First-principles data

crystal  symmetry  system  theory  result
monoclinic ordered MgS0.75Te0.25  Cm  -  PET-MAD-S 1.6 (machine-learned potential)  frequency of the lowest Γ-point optical mode (negative values denote imaginary frequencies) 61.04 cm⁻¹
Li4SrSe2I2  P4/mmm  +2% uniaxial strain along [110]  DFT (PBEsol)  average electron effective mass 0.56 m_e
ordered W0.5Mo0.5S2  -  two-dimensional (2D) nanosheet, in-plane strain: +2%, biaxial  GFN1-xTB (tight binding)  calculated Eg 1.29 eV
orthorhombic BaVCr2O7  Pmmn  -  DFT (r2SCAN)  magnetization M 0.27 Bohr magnetons per atom